DFT results

With B2GP-PLYP-D3(BJ)//ωB97X-D3(BJ), we obtain for gaseous Cu(NEt2) (name: (diethylamido)copper) (remark: not checked against measurements) a vertical ionization energy of 6.88 eV, an IP_ad of 6.63 eV, an electron affinity at the fixed neutral geometry of 0.68 eV, an adiabatic electron affinity (AEA) of 0.76 eV and a VDE of the anion of 0.87 eV. Calculations on gaseous ZrF4(NCMe) (name: (acetonitrile)tetrafluorozirconium) with ωB97M-V//ωB97X-D3(BJ) (remark: not checked against measurements; probably too low, as the hole spreads too widely) yield a vertical ionization energy of 13.33 eV. Calculations on gaseous SiClBrI (name: bromochloroiodosilyl radical) with ωB97M-V//ωB97X-D3(BJ) (remark: not checked against measurements) yield a vertical ionization energy of 8.48 eV, an electron affinity at the fixed neutral geometry of 2.22 eV, an adiabatic electron affinity (AEA) of 3.22 eV and a VDE of the anion of 3.80 eV. Calculations on gaseous Ge(OMe)4 (name: tetramethoxygermane) with r²SCAN-D4//ωB97X-D3(BJ) (remark: not checked against measurements) yield a vertical ionization energy of 9.31 eV, an IP_ad of 9.14 eV, an adiabatic electron affinity (AEA) of 0.22 eV and a VDE of the anion of 1.95 eV. With CCSD(T)//ωB97X-D3(BJ), we obtain for gaseous COF2 (name: carbonyl fluoride) a vertical ionization energy of 13.66 eV and an IP_ad of 12.95 eV. With r²SCAN-D4//ωB97X-D3(BJ), we obtain for gaseous PtF2 (name: platinum difluoride) (remark: not checked against measurements) a vertical ionization energy of 11.44 eV, an IP_ad of 11.38 eV, an electron affinity at the fixed neutral geometry of 2.72 eV, an adiabatic electron affinity (AEA) of 2.91 eV and a VDE of the anion of 3.15 eV. Calculations on gaseous GeMeI3 (name: triiodo(methyl)germane) with ωB97M-V//ωB97X-D3(BJ) (remark: not checked against measurements) yield a vertical ionization energy of 9.41 eV, an ionization energy (adiabatic, cation rearranged) of 8.97 eV and an adiabatic electron affinity (AEA) of 2.00 eV. With B2GP-PLYP-D3(BJ)//ωB97X-D3(BJ), we obtain for gaseous SeMeBr (name: bromo(methyl)selenium) (remark: not checked against measurements) a vertical ionization energy of 8.66 eV, an IP_ad of 8.59 eV, an electron affinity at the fixed neutral geometry of 0.31 eV and an adiabatic electron affinity (AEA) of 1.58 eV. With ωB97M-V//ωB97X-D3(BJ), we obtain for gaseous GaCl(NEt2) (name: chloro(diethylamido)gallium) (remark: not checked against measurements) a vertical ionization energy of 8.20 eV, an electron affinity at the fixed neutral geometry of 1.63 eV, an adiabatic electron affinity (AEA) of 2.40 eV and a VDE of the anion of 2.97 eV. Calculations on gaseous Zn(SiMe3) (name: (trimethylsilyl)zinc) with PBE0-D3(BJ)//ωB97X-D3(BJ) (remark: not checked against measurements) yield a vertical ionization energy of 6.26 eV, an IP_ad of 5.94 eV, an electron affinity at the fixed neutral geometry of 0.49 eV, an adiabatic electron affinity (AEA) of 0.76 eV and a VDE of the anion of 0.98 eV. Calculations on gaseous ICN (name: cyanogen iodide) with r²SCAN-D4//ωB97X-D3(BJ) (remark: this method's mean absolute error is over its lab check's limit) yield a vertical ionization energy of 10.64 eV. With CCSD(T)//ωB97X-D3(BJ), we obtain for gaseous GeH(vinyl) (name: hydrido(vinyl)germanium) (remark: not checked against measurements) a vertical ionization energy of 8.88 eV, an ionization energy (adiabatic, cation rearranged) of 7.45 eV, an electron affinity at the fixed neutral geometry of 0.89 eV, an adiabatic electron affinity (AEA) of 0.99 eV and a VDE of the anion of 0.99 eV. Calculations on gaseous Ir(dmae) (name: (2-dimethylaminoethoxo)iridium) with PBE0-D3(BJ)//ωB97X-D3(BJ) (remark: not checked against measurements) yield a vertical ionization energy of 6.12 eV, an IP_ad of 6.00 eV and an electron affinity at the fixed neutral geometry of 0.23 eV. With CCSD(T)//ωB97X-D3(BJ), we obtain for gaseous SiHBr2 (name: dibromosilyl radical) (remark: not checked against measurements) a vertical ionization energy of 8.62 eV, an electron affinity at the fixed neutral geometry of 1.69 eV, an adiabatic electron affinity (AEA) of 2.58 eV and a VDE of the anion of 3.28 eV. Calculations on gaseous Ti(iPr)Cl3 (name: trichloro(isopropyl)titanium) with B2GP-PLYP-D3(BJ)//ωB97X-D3(BJ) (remark: not checked against measurements) yield a vertical ionization energy of 9.49 eV, an IP_ad of 8.75 eV, an electron affinity at the fixed neutral geometry of 1.49 eV, an adiabatic electron affinity (AEA) of 2.01 eV and a VDE of the anion of 2.38 eV. With PBE0-D3(BJ)//ωB97X-D3(BJ), we obtain for gaseous RuHCl2 (name: dichlorohydridoruthenium) (remark: not checked against measurements) a vertical ionization energy of 9.88 eV, an IP_ad of 9.65 eV, an electron affinity at the fixed neutral geometry of 2.28 eV, an adiabatic electron affinity (AEA) of 2.43 eV and a VDE of the anion of 2.60 eV. Calculations on gaseous WCl5(NCMe) (name: (acetonitrile)pentachlorotungsten) with B2GP-PLYP-D3(BJ)//ωB97X-D3(BJ) (remark: not checked against measurements) yield a vertical ionization energy of 7.71 eV, an IP_ad of 7.59 eV, an electron affinity at the fixed neutral geometry of 2.60 eV, an adiabatic electron affinity (AEA) of 2.92 eV and a VDE of the anion of 3.12 eV. Calculations on gaseous RhFCl2 (name: dichlorofluororhodium) with CCSD(T)//ωB97X-D3(BJ) (remark: not checked against measurements) yield a vertical ionization energy of 10.50 eV and an electron affinity at the fixed neutral geometry of 3.57 eV. With ωB97M-V//ωB97X-D3(BJ), we obtain for gaseous InMe2(NCO) (name: (isocyanato)dimethylindium) (remark: not checked against measurements) a vertical ionization energy of 9.71 eV, an IP_ad of 9.00 eV, an adiabatic electron affinity (AEA) of 0.96 eV and a VDE of the anion of 1.91 eV. Calculations on gaseous WOF4(OMe2) (name: (dimethyl ether)tetrafluorooxotungsten) with ωB97M-V//ωB97X-D3(BJ) (remark: not checked against measurements) yield a vertical ionization energy of 11.50 eV, an adiabatic ionization energy (cation is a weakly bound complex of fragments) of 10.41 eV, an electron affinity at the fixed neutral geometry of 1.31 eV, an adiabatic electron affinity (AEA) of 1.91 eV and a VDE of the anion of 2.60 eV. Calculations on gaseous CoI3 (name: cobalt triiodide) with B2GP-PLYP-D3(BJ)//ωB97X-D3(BJ) (remark: not checked against measurements) yield a vertical ionization energy of 8.73 eV, an ionization energy (adiabatic, cation rearranged) of 8.80 eV and an adiabatic electron affinity (AEA) of 4.15 eV. With CCSD(T)//ωB97X-D3(BJ), we obtain for gaseous MoSCl4 (name: tetrachlorosulfidomolybdenum) (remark: not checked against measurements) a vertical ionization energy of 10.56 eV, an ionization energy (adiabatic, cation rearranged) of 9.28 eV, an electron affinity at the fixed neutral geometry of 3.81 eV, an adiabatic electron affinity (AEA) of 4.10 eV and a VDE of the anion of 4.15 eV. With CCSD(T)//ωB97X-D3(BJ), we obtain for gaseous SbCl2(SMe) (name: dichloro(methanethiolato)antimony) (remark: not checked against measurements) a vertical ionization energy of 9.53 eV, an IP_ad of 9.06 eV, an electron affinity at the fixed neutral geometry of 0.33 eV, an adiabatic electron affinity (AEA) of 1.66 eV and a VDE of the anion of 2.98 eV. With r²SCAN-D4//ωB97X-D3(BJ), we obtain for gaseous AsMe2(SMe) (name: (methanethiolato)dimethylarsine) (remark: not checked against measurements) a vertical ionization energy of 8.19 eV and an IP_ad of 7.73 eV. With PBE0-D3(BJ)//ωB97X-D3(BJ), we obtain for gaseous SbH(NHMe)2 (name: hydridobis(methylamido)antimony) (remark: not checked against measurements) a vertical ionization energy of 7.93 eV and an IP_ad of 7.55 eV. Calculations on gaseous NbF2 (name: niobium difluoride) with B2GP-PLYP-D3(BJ)//ωB97X-D3(BJ) (remark: not checked against measurements) yield a vertical ionization energy of 8.20 eV, an IP_ad of 8.08 eV, an electron affinity at the fixed neutral geometry of 0.95 eV, an adiabatic electron affinity (AEA) of 1.00 eV and a VDE of the anion of 1.04 eV. Calculations on gaseous Ru(allyl)2(CO)2 (name: bis(allyl)dicarbonylruthenium) with B2GP-PLYP-D3(BJ)//ωB97X-D3(BJ) (remark: not checked against measurements) yield a vertical ionization energy of 8.44 eV, an IP_ad of 7.68 eV, an adiabatic EA (anion rearranges during geometry optimization) of 0.29 eV and a VDE of the anion after isomerisation of 1.76 eV. Calculations on gaseous OsF5 (name: osmium pentafluoride) with PBE0-D3(BJ)//ωB97X-D3(BJ) (remark: not checked against measurements) yield a vertical ionization energy of 11.77 eV, an IP_ad of 11.09 eV, an electron affinity at the fixed neutral geometry of 3.39 eV, an adiabatic electron affinity (AEA) of 3.95 eV and a VDE of the anion of 4.81 eV. Calculations on gaseous MoOBr4 (name: tetrabromooxomolybdenum) with B2GP-PLYP-D3(BJ)//ωB97X-D3(BJ) (remark: not checked against measurements) yield a vertical ionization energy of 9.80 eV, an ionization energy (adiabatic, cation rearranged) of 9.09 eV, an electron affinity at the fixed neutral geometry of 3.96 eV, an adiabatic electron affinity (AEA) of 4.20 eV and a VDE of the anion of 4.22 eV. Calculations on gaseous Hf(OiPr) (name: isopropoxohafnium) with B2GP-PLYP-D3(BJ)//ωB97X-D3(BJ) (remark: not checked against measurements) yield a vertical ionization energy of 6.10 eV and an IP_ad of 5.84 eV. Calculations on gaseous SbO (name: antimony monoxide) with r²SCAN-D4//ωB97X-D3(BJ) (remark: not checked against measurements) yield a vertical ionization energy of 8.21 eV, an IP_ad of 8.21 eV, an electron affinity at the fixed neutral geometry of 1.53 eV, an adiabatic electron affinity (AEA) of 1.65 eV and a VDE of the anion of 1.66 eV. Calculations on gaseous ReBr3 (name: rhenium tribromide) with B2GP-PLYP-D3(BJ)//ωB97X-D3(BJ) (remark: not checked against measurements) yield a vertical ionization energy of 8.31 eV, an IP_ad of 7.81 eV, an electron affinity at the fixed neutral geometry of 2.54 eV, an adiabatic electron affinity (AEA) of 2.48 eV and a VDE of the anion of 2.95 eV.